First-principles data

Ca2Ag3Ga2 (C2/m) by r2SCAN → ΔEf -0.33 eV/atom
WNi6Pt5 (Immm) by r2SCAN → total magnetic moment per atom 0.25 μ_B/atom
CaLaZnSi3 (Fmmm) by r2SCAN → 400–700 nm absorption cross section per volume of a sphere in water in the small-particle limit 14 μm²/μm³, 700–1350 nm absorption cross section per volume of a sphere in water in the small-particle limit 7.7 μm²/μm³
Zr5Zn (Cmmm) by r2SCAN → V/N 21.5 A^3/atom
BaPd3Bi (Imma) by r2SCAN+rVV10 → Bi 6p orbital occupancy per atom 3.7, occupied Bi 6p band center relative to the Fermi level -3.19 eV
Pu2NSCl2 (Pmc21) by r2SCAN+rVV10 → volume magnetization μ0M 0.77 T
La4AuAsSe2 (P2/m) by r2SCAN+rVV10 → density of electronic states at εF 0.69 per eV per atom
LaPd5Sn2 (Immm) by r2SCAN → electronic density of states N(EF) with SO coupling 0.49 per eV per atom
Y3AuO6 (P-1) by r2SCAN → electron DOS mass mde 2.9 m_e, electron effective density of states (Nc) at 300 K 1.3e+20 cm⁻³, spacing of the two lowest CBs 2.95 eV, hole effective mass 2.3 m_e, mh* (DOS) 2.8 m_e, effective valence band density of states (300 K) 1.2e+20 cm⁻³
Pd3Tl2Se2 (R-3m) by r2SCAN → average volume of palladium atoms by Bader partitioning 17.7 Å^3, average volume of thallium atoms by Bader partitioning 23.6 Å^3, average volume of selenium atoms by Bader partitioning 24.3 Å^3
YHfCo2 (P4/mmm) by r2SCAN → bare plasma frequency ωpl 4.60 eV, root-mean-square Fermi velocity 5.86 ×10⁵ m/s, ρ0 × λ 13.9 ×10⁻¹⁶ Ω m², minimum plasma frequency 4.59 eV, ωp,max 4.64 eV, resistivity × MFP along the best axis 13.8 ×10⁻¹⁶ Ω m²
LaPdAs (P63/mmc) by r2SCAN → nearest-neighbour Pd–As distance 2.54 Å, nearest-neighbour La–As distance 3.24 Å
CoMn2O6 (Cmce) by r2SCAN+U+rVV10 → electron m* (∥ a) 1.3 m_e, electron effective mass me* along the c direction 1.5 m_e, electron effective mass along b 1.6 m_e
Ca2Ag5Ga3 (Cmc21) by r2SCAN → Ag 4d orbital occupancy per atom 9.8, occupied Ag 4d band center relative to the Fermi level -5.13 eV, Ga 4s orbital occupancy per atom 1.5, occupied Ga 4s band center relative to the Fermi level -6.26 eV, Ga 4p orbital occupancy per atom 2.8, occupied Ga 4p band center relative to the Fermi level -2.45 eV
AgAu14Sn (P4/mmm) by r2SCAN → density of electronic states at εF 0.34 per eV per atom
ReBrCl6 (C2/c) by r2SCAN+rVV10 → CBM effective mass 8.10 m_e